Relaxed structures from a DFT study of Mg on Al's site next to Si on Al's site in Al2O3 (R-3c)

They can include metastable forms and reference structures, such as a clean host or a free molecule. Learned potentials proposed many of the starting structures, and made any amorphous part.

A periodic cell (Al74MgO114Si, charge +1, net moment 1 μB), relaxed in HSEsol:
190
Lattice="4.73 10.9236 -4.3021 7.0951 -9.5581 -4.3021 -11.8251 -1.3654 -4.3021" pbc="T T T"
O 1.659 0.103 -11.879
O -0.72 -1.483 -11.841
O -0.918 1.354 -11.842
Al -0.004 -0.001 -11.001
Al -0.002 -2.735 -10.518
Al -2.365 1.368 -10.517
Al 2.368 1.383 -10.458
O -1.648 -5.365 -9.671
O -3.816 -4.087 -9.694
O 0.916 -4.099 -9.681
O -1.638 -2.846 -9.677
O 3.086 -2.842 -9.683
O -4.006 -1.25 -9.682
O 5.447 -1.251 -9.68
O 0.73 -1.244 -9.701
O -1.445 0.001 -9.687
O 3.277 0 -9.685
O -4.005 1.256 -9.686
O 0.719 1.263 -9.687
O 5.441 1.256 -9.693
O -1.64 2.845 -9.681
O -3.814 4.101 -9.68
O -1.64 5.353 -9.68
O 3.099 2.833 -9.632
O 0.918 4.132 -9.626
Al 0.005 -5.468 -8.856
Al -4.727 -5.439 -8.83
Al -2.364 -1.362 -8.848
Al 2.362 -1.367 -8.844
Al 7.088 -1.361 -8.838
Al -4.726 2.73 -8.847
Al -0.008 2.745 -8.834
Al 4.733 2.734 -8.838
Al -2.362 6.824 -8.845
Al -4.758 -8.196 -8.373
Al -2.372 -4.083 -8.361
Al 2.381 -4.087 -8.37
Al -4.725 -0.002 -8.37
Al -0.003 0.007 -8.367
Al 4.729 0.001 -8.358
Al 9.457 -0.004 -8.362
Al -2.368 4.1 -8.364
Al 2.338 4.068 -8.351
Al -4.732 8.157 -8.367
O -0.966 -9.562 -7.564
O -3.111 -8.467 -7.615
O -5.439 -6.722 -7.518
O -0.616 -6.691 -7.543
O 1.496 -5.45 -7.536
O -3.329 -5.369 -7.527
O -5.484 -4.191 -7.518
O -0.725 -4.211 -7.516
O 4.016 -4.207 -7.529
O -3.092 -2.6 -7.529
O 1.641 -2.614 -7.538
O 6.368 -2.614 -7.527
O -5.655 -1.357 -7.525
O -0.916 -1.361 -7.536
O 3.811 -1.366 -7.529
O 8.545 -1.366 -7.534
O -3.087 -0.103 -7.53
O 1.64 -0.109 -7.534
O 6.371 -0.108 -7.531
O -5.446 1.474 -7.535
O -0.727 1.479 -7.529
O 4.01 1.47 -7.514
O 8.737 1.475 -7.532
O -3.284 2.734 -7.53
O 1.436 2.721 -7.511
O 6.176 2.731 -7.53
O -5.459 3.98 -7.53
O -0.737 3.983 -7.516
O 3.997 3.986 -7.524
O 8.747 3.985 -7.533
O -7.824 5.565 -7.528
O -3.095 5.579 -7.535
O 1.636 5.586 -7.513
O -5.652 6.813 -7.534
O -0.925 6.832 -7.526
O -3.096 8.084 -7.533
Mg -2.384 -6.884 -6.812
Al -7.088 -6.823 -6.689
Al 2.389 -6.833 -6.693
Al -4.738 -2.723 -6.698
Al 0 -2.723 -6.708
Al 4.732 -2.731 -6.688
Al 9.452 -2.735 -6.689
Al -7.073 1.354 -6.708
Al -2.365 1.372 -6.694
Al 2.364 1.36 -6.686
Al 7.097 1.368 -6.694
Al 4.745 5.434 -6.677
Al -4.731 5.454 -6.692
Al -0.014 5.458 -6.69
Al -2.375 9.549 -6.686
Al 0.08 -5.46 -6.267
Al 2.363 -9.561 -6.213
Al -4.713 -5.458 -6.209
Al 4.743 -5.46 -6.212
Al -7.1 -1.351 -6.213
Al -2.371 -1.352 -6.221
Al 2.37 -1.366 -6.219
Al 7.091 -1.361 -6.214
Al -9.473 2.722 -6.206
Al -4.727 2.729 -6.219
Al -0.003 2.728 -6.207
Al 4.727 2.718 -6.209
Al -2.369 6.825 -6.212
Al 2.335 6.803 -6.182
Al 7.096 6.824 -6.219
O 3.094 -8.087 -5.379
O 5.674 -6.853 -5.385
O 0.932 -6.822 -5.375
O 3.106 -5.579 -5.374
O 7.817 -5.586 -5.363
O -8.736 -3.958 -5.387
O -4.021 -3.964 -5.367
O 0.742 -3.977 -5.395
O 5.457 -3.986 -5.37
O -6.196 -2.714 -5.369
O -1.454 -2.712 -5.372
O 3.284 -2.728 -5.373
O -4.013 -1.471 -5.374
O 0.725 -1.475 -5.386
O 5.448 -1.473 -5.373
O -6.379 0.121 -5.373
O -1.641 0.116 -5.375
O 3.087 0.11 -5.372
O -3.812 1.37 -5.377
O 0.916 1.362 -5.37
O 5.649 1.365 -5.374
O -6.39 2.602 -5.402
O -1.639 2.616 -5.369
O 3.087 2.616 -5.37
O -4.005 4.206 -5.383
O 0.72 4.207 -5.372
O 5.448 4.199 -5.37
O -1.452 5.462 -5.376
O 3.283 5.454 -5.37
O 0.709 6.715 -5.367
O 5.448 6.709 -5.39
O 3.094 8.283 -5.398
O 0.92 9.557 -5.378
O -8.769 -1.383 -5.328
O -8.62 1.29 -5.313
O -1.521 -5.447 -5.207
Al 4.728 -8.207 -4.542
Al 2.377 -4.103 -4.545
Al -2.43 -3.999 -4.499
Si -9.485 -0.021 -4.487
Al -4.724 0.007 -4.542
Al 0 -0.002 -4.548
Al 4.731 0.004 -4.542
Al -2.365 4.095 -4.542
Al 2.355 4.088 -4.536
Al 4.725 8.18 -4.544
Al 2.373 -6.83 -4.062
Al -4.763 -2.712 -4.059
Al 0.017 -2.723 -4.1
Al 4.723 -2.722 -4.056
Al -7.074 1.375 -4.058
Al -2.358 1.363 -4.061
Al 2.363 1.36 -4.062
Al -0.005 5.466 -4.058
Al 4.723 5.45 -4.049
O -0.907 -4.132 -3.271
O 1.643 -5.356 -3.227
O 3.81 -4.093 -3.222
O 1.635 -2.853 -3.235
O -3.106 -2.833 -3.212
O -0.72 -1.269 -3.231
O -5.469 -1.243 -3.224
O 3.99 -1.237 -3.204
O -3.278 -0.003 -3.226
O 1.449 -0.012 -3.229
O -0.71 1.245 -3.21
O -5.442 1.25 -3.228
O 4 1.259 -3.217
O -3.072 2.839 -3.222
O 1.639 2.834 -3.218
O -0.914 4.098 -3.223
O 3.803 4.077 -3.201
O 1.638 5.341 -3.223
Al -2.363 -1.362 -2.386
Al 2.343 -1.381 -2.41
Al 0.002 2.739 -2.406
Al 0.008 -0.021 -1.921
O 0.924 -1.381 -1.085
O -1.629 -0.123 -1.077
O 0.812 1.427 -1.059

A periodic cell (Al74MgO114Si), relaxed in HSEsol:
190
Lattice="4.73 10.9236 -4.3021 7.0951 -9.5581 -4.3021 -11.8251 -1.3654 -4.3021" pbc="T T T"
O -0.72 -1.468 -11.833
O 1.668 0.124 -11.82
O -0.915 1.362 -11.833
Al 0.004 0.001 -10.992
Al -0.002 -2.73 -10.518
Al -2.357 1.364 -10.522
Al 2.351 1.378 -10.498
O -1.638 -5.347 -9.667
O -3.814 -4.094 -9.673
O 0.915 -4.095 -9.674
O -1.639 -2.844 -9.674
O 3.088 -2.841 -9.68
O -4.004 -1.255 -9.675
O 0.728 -1.251 -9.686
O 5.453 -1.249 -9.677
O -1.444 -0.003 -9.681
O 3.288 0.015 -9.697
O -3.99 1.251 -9.703
O 0.719 1.254 -9.674
O 5.455 1.257 -9.676
O -1.636 2.844 -9.685
O 3.09 2.84 -9.676
O -3.812 4.095 -9.675
O 0.922 4.094 -9.677
O -1.639 5.353 -9.679
Al -4.727 -5.467 -8.845
Al 0.005 -5.45 -8.834
Al -2.362 -1.367 -8.843
Al 2.366 -1.361 -8.85
Al 7.094 -1.369 -8.837
Al -4.715 2.718 -8.836
Al -0.003 2.733 -8.837
Al 4.729 2.731 -8.832
Al -2.364 6.833 -8.845
Al -4.734 -8.193 -8.363
Al -2.37 -4.098 -8.365
Al 2.366 -4.094 -8.363
Al -4.717 0.001 -8.363
Al -0.002 -0.001 -8.363
Al 4.733 0 -8.359
Al 9.461 -0.001 -8.363
Al -2.358 4.105 -8.362
Al 2.363 4.093 -8.359
Al -4.727 8.189 -8.365
O -0.853 -9.484 -7.561
O -0.693 -6.809 -7.561
O -5.333 1.492 -7.552
O -3.098 -8.316 -7.508
O -5.453 -6.716 -7.527
O -3.272 -5.474 -7.528
O 1.442 -5.449 -7.508
O -5.446 -4.213 -7.527
O -0.727 -4.238 -7.518
O 4.004 -4.21 -7.527
O -3.089 -2.622 -7.524
O 1.636 -2.62 -7.531
O 6.363 -2.614 -7.528
O -5.646 -1.352 -7.506
O -0.912 -1.374 -7.531
O 3.809 -1.367 -7.539
O 8.541 -1.363 -7.525
O -3.071 -0.118 -7.529
O 1.64 -0.112 -7.539
O 6.372 -0.109 -7.525
O -0.721 1.477 -7.525
O 4.007 1.477 -7.528
O 8.736 1.477 -7.539
O 1.45 2.728 -7.525
O 6.177 2.732 -7.528
O -3.248 2.755 -7.519
O -5.467 3.979 -7.506
O -0.716 3.988 -7.528
O 4.005 3.983 -7.528
O 8.738 3.983 -7.539
O -7.823 5.592 -7.529
O -3.089 5.583 -7.527
O 1.641 5.576 -7.539
O -5.646 6.829 -7.524
O -0.918 6.829 -7.527
O -3.085 8.096 -7.528
Mg -7.096 1.365 -6.812
Al -7.095 -6.831 -6.69
Al -2.361 -6.841 -6.692
Al 2.35 -6.824 -6.692
Al -4.736 -2.729 -6.69
Al -0.002 -2.736 -6.69
Al 4.726 -2.73 -6.69
Al 9.455 -2.733 -6.694
Al -2.365 1.37 -6.694
Al 2.367 1.36 -6.687
Al 7.098 1.37 -6.687
Al -4.73 5.456 -6.69
Al 0.002 5.464 -6.69
Al 4.724 5.462 -6.687
Al -2.356 9.569 -6.692
Al 2.36 -9.577 -6.196
Al -4.727 -5.464 -6.214
Al 0.018 -5.457 -6.196
Al 4.726 -5.464 -6.214
Al -2.364 -1.365 -6.216
Al 2.359 -1.372 -6.22
Al 7.092 -1.364 -6.208
Al -7.11 -1.348 -6.215
Al -9.438 2.735 -6.215
Al -4.738 2.709 -6.215
Al 0.002 2.732 -6.208
Al 4.729 2.731 -6.201
Al -2.365 6.831 -6.214
Al 2.362 6.835 -6.22
Al 7.094 6.824 -6.208
O 3.072 -8.084 -5.395
O 0.913 -6.828 -5.374
O 5.645 -6.828 -5.378
O -1.631 -5.587 -5.395
O 3.084 -5.577 -5.375
O 7.827 -5.579 -5.372
O -8.739 -3.986 -5.371
O -4.005 -3.986 -5.378
O 0.726 -3.981 -5.372
O 5.455 -3.988 -5.377
O -6.178 -2.721 -5.372
O -1.448 -2.736 -5.384
O 3.281 -2.737 -5.383
O -8.742 -1.476 -5.365
O -4.005 -1.477 -5.372
O 0.719 -1.48 -5.379
O 5.452 -1.478 -5.373
O -1.644 0.11 -5.372
O 3.078 0.098 -5.4
O -3.812 1.36 -5.365
O 0.914 1.364 -5.373
O 5.648 1.365 -5.369
O -1.64 2.618 -5.371
O 3.088 2.618 -5.369
O -4.016 4.203 -5.372
O 0.723 4.209 -5.373
O 5.453 4.209 -5.369
O -1.452 5.462 -5.377
O 3.275 5.477 -5.4
O 0.719 6.719 -5.383
O 5.453 6.718 -5.373
O 3.088 8.309 -5.379
O 0.919 9.554 -5.372
O -6.394 0.114 -5.274
O -8.53 1.383 -5.274
O -6.363 2.598 -5.274
Al 4.724 -8.194 -4.548
Al -2.362 -4.101 -4.548
Al 2.367 -4.095 -4.535
Al -9.474 -0.002 -4.532
Al -4.723 -0.011 -4.532
Al -0.004 -0.003 -4.541
Al 4.711 -0.008 -4.534
Al -2.372 4.095 -4.543
Al 2.368 4.116 -4.534
Al 4.729 8.196 -4.541
Si -7.096 1.365 -4.155
Al 2.362 -6.824 -4.057
Al -4.729 -2.734 -4.061
Al -0.001 -2.729 -4.061
Al 4.734 -2.742 -4.06
Al -2.365 1.37 -4.063
Al 2.359 1.353 -4.06
Al -0.012 5.463 -4.06
Al 4.722 5.473 -4.061
O -5.551 1.273 -3.259
O 1.637 -5.351 -3.223
O -0.918 -4.096 -3.237
O 3.811 -4.106 -3.226
O -3.088 -2.839 -3.228
O 1.639 -2.846 -3.223
O -5.441 -1.256 -3.206
O -0.735 -1.255 -3.229
O 4.01 -1.296 -3.217
O -3.307 0.017 -3.216
O 1.433 -0.013 -3.227
O 3.958 1.141 -3.25
O -0.727 1.255 -3.222
O -3.105 2.839 -3.226
O 1.652 2.834 -3.204
O -0.926 4.091 -3.225
O 3.739 4.194 -3.25
O 1.602 5.368 -3.217
Al -2.369 -1.362 -2.388
Al 2.369 -1.369 -2.392
Al 0.004 2.734 -2.388
Al -0.001 -0.002 -1.914
O 0.916 -1.363 -1.07
O -1.646 -0.109 -1.082
O 0.723 1.475 -1.07

A periodic cell (Al74MgO114Si, charge -2), relaxed in HSEsol:
190
Lattice="4.73 10.9236 -4.3021 7.0951 -9.5581 -4.3021 -11.8251 -1.3654 -4.3021" pbc="T T T"
O -0.72 -1.487 -11.856
O 1.646 0.12 -11.85
O -0.926 1.365 -11.849
Al 0.002 -0.003 -10.816
Al -0.001 -2.736 -10.547
Al -2.36 1.361 -10.537
Al 2.361 1.366 -10.531
O 0.765 -1.341 -9.806
O -1.531 -0.005 -9.786
O 0.762 1.329 -9.786
O -1.646 -5.343 -9.665
O -3.814 -4.088 -9.672
O 0.916 -4.116 -9.695
O -1.639 -2.843 -9.67
O 3.086 -2.848 -9.68
O -4 -1.255 -9.676
O 5.453 -1.258 -9.672
O 3.284 -0.002 -9.672
O 5.468 1.246 -9.696
O -4.01 1.257 -9.684
O -1.643 2.845 -9.672
O 3.096 2.849 -9.685
O -3.81 4.097 -9.672
O 0.91 4.109 -9.699
O -1.641 5.354 -9.677
Al 2.266 -1.358 -8.89
Al -2.303 -1.3 -8.884
Al 0.028 2.657 -8.882
Al -4.72 -5.467 -8.84
Al -0.003 -5.458 -8.841
Al 7.099 -1.353 -8.838
Al -4.728 2.726 -8.848
Al 4.737 2.711 -8.833
Al -2.377 6.826 -8.839
Al -4.73 -8.211 -8.361
Al -2.365 -4.075 -8.363
Al 2.369 -4.101 -8.375
Al -4.727 -0.009 -8.377
Al 4.72 -0.009 -8.359
Al 9.478 0.011 -8.361
Al -2.357 4.09 -8.362
Al 2.344 4.091 -8.37
Al -4.748 8.203 -8.362
O -3.067 -8.278 -7.578
O 1.592 -0.193 -7.577
O 4.124 1.493 -7.556
O 8.704 1.485 -7.578
O 1.361 2.808 -7.557
O -5.636 6.79 -7.585
O -0.912 -9.559 -7.528
O -5.451 -6.715 -7.528
O -0.728 -6.718 -7.525
O 1.449 -5.475 -7.535
O -3.281 -5.447 -7.53
O -5.453 -4.212 -7.528
O -0.724 -4.22 -7.523
O 4.014 -4.214 -7.53
O 1.646 -2.663 -7.522
O -3.083 -2.609 -7.512
O 6.378 -2.618 -7.525
O -5.647 -1.372 -7.527
O -0.893 -1.384 -7.511
O 3.805 -1.372 -7.514
O 8.548 -1.36 -7.526
O -3.092 -0.114 -7.522
O 6.377 -0.121 -7.529
O -0.766 1.44 -7.534
O -5.461 1.475 -7.533
O -3.296 2.733 -7.527
O 6.209 2.752 -7.52
O -5.452 3.986 -7.529
O -0.759 3.994 -7.499
O 3.999 3.99 -7.53
O 8.741 3.993 -7.53
O -7.823 5.57 -7.53
O -3.088 5.573 -7.528
O 1.635 5.591 -7.532
O -0.924 6.833 -7.527
O -3.095 8.08 -7.524
Si 0.015 -0.007 -7.048
Al -7.086 -6.835 -6.684
Al -2.38 -6.831 -6.694
Al 2.364 -6.833 -6.688
Al -4.743 -2.738 -6.694
Al 4.743 -2.738 -6.694
Al 9.464 -2.72 -6.685
Al -7.102 1.366 -6.693
Mg 2.406 1.417 -6.708
Al 7.099 1.367 -6.7
Al -4.731 5.471 -6.699
Al -0.007 5.477 -6.695
Al 4.731 5.452 -6.689
Al -2.373 9.56 -6.682
Al 0.044 -2.822 -6.637
Al -2.447 1.378 -6.643
Al 2.366 -9.561 -6.207
Al -4.732 -5.465 -6.213
Al -0.009 -5.512 -6.209
Al 4.737 -5.465 -6.213
Al -7.1 -1.367 -6.213
Al -2.424 -1.395 -6.187
Al 2.424 -1.398 -6.188
Al 7.102 -1.356 -6.208
Al -9.457 2.737 -6.197
Al 4.74 2.725 -6.211
Al -4.763 2.753 -6.216
Al 0.023 2.808 -6.186
Al -2.376 6.833 -6.207
Al 2.363 6.83 -6.212
Al 7.099 6.826 -6.203
O 3.097 -8.075 -5.386
O 0.924 -6.85 -5.377
O 5.648 -6.822 -5.384
O -1.651 -5.575 -5.378
O 3.093 -5.578 -5.377
O 7.816 -5.565 -5.375
O 0.716 -4.076 -5.358
O -8.732 -3.984 -5.378
O -4.01 -3.982 -5.378
O 5.471 -3.993 -5.38
O 3.316 -2.774 -5.37
O -6.189 -2.739 -5.377
O -1.442 -2.741 -5.376
O -8.735 -1.478 -5.383
O -4.049 -1.487 -5.37
O 5.461 -1.485 -5.372
O -6.375 0.109 -5.375
O -8.534 1.363 -5.372
O -3.879 1.405 -5.364
O 5.66 1.354 -5.372
O -6.385 2.622 -5.373
O -1.657 2.618 -5.381
O -4.004 4.212 -5.38
O 5.466 4.218 -5.379
O 0.737 4.273 -5.365
O -1.451 5.474 -5.37
O 3.284 5.473 -5.372
O 0.721 6.74 -5.381
O 5.448 6.713 -5.382
O 3.088 8.302 -5.391
O 0.919 9.552 -5.382
O 0.847 -1.678 -5.295
O -1.858 0.098 -5.292
O 3.09 0.066 -5.322
O 3.182 2.677 -5.295
O 0.939 1.609 -5.202
Al 0.023 0.036 -4.701
Al 4.748 -8.201 -4.545
Al -2.366 -4.1 -4.537
Al 2.364 -4.115 -4.529
Al -9.475 -0.008 -4.543
Al -4.747 0.008 -4.53
Al 4.722 -0.006 -4.537
Al -2.363 4.097 -4.542
Al 2.386 4.103 -4.519
Al 4.73 8.21 -4.55
Al 2.379 -6.833 -4.061
Al -4.742 -2.729 -4.062
Al 4.733 -2.744 -4.061
Al -7.107 1.362 -4.063
Al 2.379 1.396 -4.074
Al 0.011 5.474 -4.061
Al 4.734 5.471 -4.065
Al 0.011 -2.739 -4.024
Al -2.381 1.362 -4.026
O -0.732 -1.255 -3.251
O 1.649 -5.363 -3.219
O -0.92 -4.102 -3.22
O 3.824 -4.11 -3.221
O 1.655 -2.876 -3.197
O -3.092 -2.835 -3.237
O -5.467 -1.26 -3.227
O 4.017 -1.273 -3.213
O -3.319 0.004 -3.2
O 1.448 0.001 -3.248
O 4.015 1.247 -3.21
O -5.468 1.256 -3.224
O -0.745 1.259 -3.223
O -3.094 2.849 -3.223
O 1.677 2.883 -3.172
O -0.91 4.096 -3.235
O 3.831 4.13 -3.193
O 1.645 5.373 -3.217
Al -2.362 -1.361 -2.394
Al 2.361 -1.36 -2.398
Al 0.012 2.727 -2.397
Al 0 0.003 -1.972
O 0.917 -1.363 -1.104
O -1.64 -0.116 -1.099
O 0.722 1.478 -1.097
